Simulation summary

crystal & space group & system & method & remark & result \\
\hline
CuAl₂Se₄ (101) & I4̄2m & 14.3 Å thick film & SOGGA & - & DOS within ~0.2 eV of EF 0.606 states/eV per atom \\
SrCu₄Ga₄ (100) & I4/m & 8.3 Å thick film & HSE06 hybrid DFT & doubtful & DOS within ~0.2 eV of EF 0.196 states/eV per atom \\
Mg₄Ag₅Sn (110) & P4/mmm & 7.2 Å thick film & DFT (PBEsol) & - & DOS within ~0.2 eV of EF 0.423 states/eV per atom \\
BaYPt₂P₂ (112̄0) & P3̄m1 & 4.1 Å thick film & DFT (PBEsol) & doubtful & DOS within ~0.2 eV of EF 0.339 states/eV per atom \\
LaY₅Al₄ (110) & P4/mmm & 7.5 Å thick film & HSE06 hybrid DFT & doubtful: the cell's symmetry or starting geometry may have kept it from a lower structure & DOS within ~0.2 eV of EF 0.934 states/eV per atom \\
CaZn₄Al₂ & I4/mmm & - & vdW-DF3-opt2 & - & DOS within ~0.2 eV of EF 0.418 states/eV per atom \\
Ti₅NbIr₆ (001) & Immm & 12.2 Å thick film & HISS & - & DOS within ~0.2 eV of EF 0.490 states/eV per atom \\
Y5PtAu4 & P4/mmm & (101) surface, 6.9 Å film & DFT (PBEsol) & - & DOS within ~0.2 eV of EF 0.719 states/eV per atom \\
Fe₂Co₃ & R3̄m & - & DFT-LDA & - & DOS within ~0.2 eV of EF 0.964 states/eV per atom; spin polarization near the Fermi level -57.43 %; largest local magnetic moment (spin contribution) 2.539 μB; magnetocrystalline anisotropy energy (positive for an easy axis) 0.003 meV per atom; volumetric magnetocrystalline anisotropy Kmc (positive for easy axis, negative for easy plane) 0.049 MJ/m³; orbital magnetic moment μL of the most magnetic species 0.053 μB \\
rock-salt GaP & Fm-3m & - & PBEsol+D3(BJ) & - & DOS within ~0.2 eV of EF 0.535 states/eV per atom; average Fermi velocity 8.266 10⁵ m/s \\
Sc4RhPd3 & P4/mmm & - & mBEEF & - & DOS within ~0.2 eV of EF 0.526 states/eV per atom \\
CaRuIrSi₂ & I4̄m2 & - & DFT-LDA & - & DOS within ~0.2 eV of EF 0.489 states/eV per atom \\